First-principles data

GGA-PBEsol gives K2NiF4-type Sr₂HfO₄ (remark: without LO-TO splitting) a highest phonon wavenumber at q = 0 (without LO–TO splitting) of 624 1/cm.

PET-OMat-S (machine-learned potential) predicts that GeTeO₄ (Cmmm) (remark: without LO-TO splitting) has a highest phonon wavenumber at q = 0 (without LO–TO splitting) of 632 1/cm.

GGA-PBEsol gives HgZn₂SeTe₂ (P3m1) ((0001) biaxial strain, ε = -3.6%) (remark: without LO-TO splitting) a highest phonon wavenumber at q = 0 (without LO–TO splitting) of 222 1/cm.

DFT-LDA gives a sheet of WMoS4 (+4% biaxial strain in its plane) (remark: without LO-TO splitting) a highest phonon wavenumber at q = 0 (without LO–TO splitting) of 444 1/cm.

MACE-MPA-0 (machine-learned potential) gives YZnNi4 (Cmmm) (remark: without LO-TO splitting) a highest phonon wavenumber at q = 0 (without LO–TO splitting) of 282 1/cm.

MACE-MPA-0 (machine-learned potential) predicts that LiIrAl₂ (Fm-3m) (fixed LiIrGa₂ cell) (remark: without LO-TO splitting) has a highest phonon wavenumber at q = 0 (without LO–TO splitting) of 424 1/cm.

r2SCAN+rVV10 gives Ca₂Bi₂Te₅ (P-3m1) (remark: without LO-TO splitting) a highest phonon wavenumber at q = 0 (without LO–TO splitting) of 202 1/cm.

GFN1-xTB (tight binding) gives ordered AlAs₀.₈₇₅Sb₀.₁₂₅ (Pm) (remark: without LO-TO splitting) a highest phonon wavenumber at q = 0 (without LO–TO splitting) of 376 1/cm.